PBEsol with a finer k-mesh on r2SCAN+rVV10 geometries predicts that a shorted metal-insulator-metal capacitor with RuAl(110) electrodes and a wurtzite AlN(0001) dielectric (8 cation planes thick, CsCl-type RuAl strained to fit the film, abrupt single-domain model, polarized from bottom to top, with one N vacancy in the outermost layer at the top interface, one per 83 Å², neutral cell) (remark: not checked against measurements; the electrode is strained by up to 6.2%; an electrode reconstructed) has a vacancy formation energy E_f (N₂ reference at 0 K, no correction) of 2.70 eV.

RPBE on r2SCAN+rVV10 geometries gives a short-circuited Ru(0001)/HfO₂(111)/Ru(0001) capacitor with a polar Pca2_1 film (6 cation planes thick, hcp Ru strained to fit the film, abrupt single-domain model, polarization counted from cubic fluorite, polarized from bottom to top, with one O vacancy just above cation plane 4 from the bottom (by its place in the cubic fluorite), on a site that is threefold in the bulk, one per 45 Å², neutral cell) (remark: not checked against measurements; the defect may be spread over several sites; includes a change in the film far from the defect) a vacancy formation energy E_f (O₂ reference at 0 K, no correction) of 5.94 eV.

LDA on r2SCAN+rVV10 geometries gives a w-Al₀.₆₇Sc₀.₃₃N(0001) capacitor (Al(111) electrodes, shorted, V = 0) (8 cation planes thick, ordered alloy with zigzag chains of the rarer cation, fcc Al strained to fit the film, abrupt single-domain model, polarized from bottom to top, with one N vacancy in the layer of cation plane 3 from the bottom, one per 55 Å², neutral cell) (remark: not checked against measurements; an electrode reconstructed) a vacancy formation energy E_f (N₂ reference at 0 K, no correction) of 4.79 eV.

PBEsol on r2SCAN+rVV10 geometries gives (0001)-oriented wurtzite Al₀.₆₇Sc₀.₃₃N between short-circuited titanium-terminated TiN(111) electrodes (8 cation planes thick, ordered alloy with zigzag chains of the rarer cation, rock-salt TiN strained to fit the film, abrupt single-domain model, polarized from bottom to top, with one N vacancy in the layer of cation plane 3 from the bottom, one per 55 Å², neutral cell) (remark: not checked against measurements; the electrode is strained by up to 5.6%) a vacancy formation energy E_f (N₂ reference at 0 K, no correction) of 4.39 eV.

PBEsol on r2SCAN+rVV10 geometries gives a shorted metal-insulator-metal capacitor with WSi₂(110) electrodes and a wurtzite AlN(0001) dielectric (8 cation planes thick, tetragonal WSi2 strained to fit the film, abrupt single-domain model, polarized from bottom to top, with one N vacancy in the outermost layer at the top interface, one per 75 Å², neutral cell) (remark: not checked against measurements; an electrode reconstructed) a vacancy formation energy E_f (N₂ reference at 0 K, no correction) of 3.12 eV.

RPBE on r2SCAN+rVV10 geometries gives a w-AlN(0001) capacitor (Al(111) electrodes, shorted, V = 0) (8 cation planes thick, fcc Al strained to fit the film, abrupt single-domain model, polarized from bottom to top, with one N vacancy in the layer of cation plane 7 from the bottom, one per 58 Å², neutral cell) (remark: not checked against measurements; an electrode reconstructed) a vacancy formation energy E_f (N₂ reference at 0 K, no correction) of 4.39 eV.

PBEsol with a finer k-mesh on r2SCAN+rVV10 geometries gives a shorted capacitor of polar (Pca21) ZrO2 (111) between Ru(0001) electrodes (6 cation planes thick, hcp Ru strained to fit the film, abrupt single-domain model, polarization counted from cubic fluorite, polarized from bottom to top, with one O vacancy just above cation plane 4 from the bottom (by its place in the cubic fluorite), on a site that is fourfold in the bulk, one per 46 Å², neutral cell) (remark: not checked against measurements) a vacancy formation energy E_f (O₂ reference at 0 K, no correction) of 5.87 eV.

LDA on r2SCAN+rVV10 geometries gives a w-Al₀.₆₇Sc₀.₃₃N(0001) capacitor (Ir(111) electrodes, shorted, V = 0) (8 cation planes thick, ordered alloy with zigzag chains of the rarer cation, fcc Ir strained to fit the film, abrupt single-domain model, polarized from bottom to top, with one N vacancy in the outermost layer at the bottom interface, one per 55 Å², neutral cell) (remark: not checked against measurements) a vacancy formation energy E_f (N₂ reference at 0 K, no correction) of 1.91 eV.

RPBE on r2SCAN+rVV10 geometries gives a shorted capacitor of wurtzite AlN (0001) between W(110) electrodes (8 cation planes thick, bcc W strained to fit the film, abrupt single-domain model, polarized from bottom to top, with one N vacancy in the outermost layer at the top interface, one per 42 Å², neutral cell) (remark: not checked against measurements) a vacancy formation energy E_f (N₂ reference at 0 K, no correction) of 2.93 eV.

LDA on r2SCAN+rVV10 geometries gives a shorted capacitor of wurtzite Al0.67Sc0.33N (0001) between Mo(110) electrodes (8 cation planes thick, ordered alloy with zigzag chains of the rarer cation, bcc Mo strained to fit the film, abrupt single-domain model, polarized from bottom to top, with one N vacancy in the layer of cation plane 2 from the bottom, one per 83 Å², neutral cell) (remark: not checked against measurements) a vacancy formation energy E_f (N₂ reference at 0 K, no correction) of 4.41 eV.